DFT-HSE06 predicts that BeCd3TeS3 [R3m] (on the lattice of BeHg3TeS3) has a mean distance to the nearest neighbour of 2.348 Å and a mean distance from the Cd site to its 4 nearest neighbours of 2.633 Å.

DFT-r2SCAN predicts that Ti4Zn [I4/mmm] (+2.4% biaxial strain in the (100) plane, other dimensions held) has a mean distance to the nearest neighbour of 2.856 Å, a shortest distance from Zn to its first shell of neighbours of 2.838 Å and a longest distance from Zn to its first shell of neighbours of 2.953 Å.

DFT-r2SCAN predicts that tetragonal Ga₃Co₄Ge [#123] (+1% [110] uniaxial strain, lateral dimensions fixed) has a mean distance to the nearest neighbour of 2.459 Å, a shortest distance from Ga to its first shell of neighbours of 2.463 Å and a longest distance from Ga to its first shell of neighbours of 2.540 Å.

DFT-r2SCAN gives tetragonal AuKSe₂ [#127] (ε_biax = -3% in the (100) plane, all other strains zero) a mean distance to the nearest neighbour of 2.701 Å, a shortest distance from K to its first shell of neighbours of 3.379 Å and a longest distance from K to its first shell of neighbours of 3.889 Å.

DFT-PBEsol predicts that KLi2Sb [Pmmn] (on the lattice of KLi2As) has a mean distance to the nearest neighbour of 2.838 Å and a mean distance from the Sb site to its 6 nearest neighbours of 2.672 Å.

DFT-r2SCAN predicts that trigonal HfCs₂F₆ [#164] (using the Fr₂HfF₆ cell parameters) has a mean distance to the nearest neighbour of 2.272 Å and a mean distance from the Cs site to its 12 nearest neighbours of 3.286 Å.

DFT-r2SCAN predicts that HfAl2Mn3 [P4/mmm] (+3.6% shear strain between [100] and [001]) has a mean distance to the nearest neighbour of 2.645 Å, a shortest distance from Hf to its first shell of neighbours of 2.827 Å and a longest distance from Hf to its first shell of neighbours of 3.288 Å.

DFT-HSE06 predicts that rhombohedral OsRbF₆ [#148] (using the KOsF₆ cell parameters) has a mean distance to the nearest neighbour of 2.013 Å and a mean distance from the Rb site to its 12 nearest neighbours of 3.032 Å.

DFT-r2SCAN gives orthorhombic ZnIr₂La₂ [#71] (using the La₂Ni₂Zn cell parameters) a mean distance to the nearest neighbour of 2.720 Å and a mean distance from the Ir site to its 10 nearest neighbours of 2.877 Å.

DFT-r2SCAN predicts that monoclinic InAlGa₂As₃Sb [#8] (ε_biax = +2% in the (100) plane, all other strains zero) has a mean distance to the nearest neighbour of 2.540 Å, a shortest distance from Al to its first shell of neighbours of 2.498 Å and a longest distance from Al to its first shell of neighbours of 2.647 Å.

DFT-r2SCAN predicts that CrB-type NbB [#63] (ε_biax = +1.6% in the (001) plane, all other strains zero) has a mean distance to the nearest neighbour of 2.157 Å, a shortest distance from B to its first shell of neighbours of 1.882 Å and a longest distance from B to its first shell of neighbours of 1.882 Å.

DFT-r2SCAN predicts that trigonal Ga₂Ti₃HfN₂ [#156] (using the HfV₃Ga₂N₂ cell parameters) has a mean distance to the nearest neighbour of 2.221 Å and a mean distance from the Ti site to its 3 nearest neighbours of 2.051 Å.